Th3SnC (Cmcm) was studied in r2SCAN, where its number of electrons in occupied 6d states per Th atom equals 2.7, its centroid of the occupied Th 6d PDOS (E_F = 0) equals -1.91 eV, its number of electrons in occupied 5f states per Th atom equals 0.4, its centroid of the occupied Th 5f PDOS (E_F = 0) equals -1.51 eV, its number of electrons in occupied 5s states per Sn atom equals 1.3 and its centroid of the occupied Sn 5s PDOS (E_F = 0) equals -7.36 eV.

Within r2SCAN, TiTaCrRu (P4mm) is found to have a 400–700 nm absorption cross section per volume of a sphere in water in the small-particle limit of 7.6 μm²/μm³ and a 700–1350 nm absorption cross section per volume of a sphere in water in the small-particle limit of 4.9 μm²/μm³.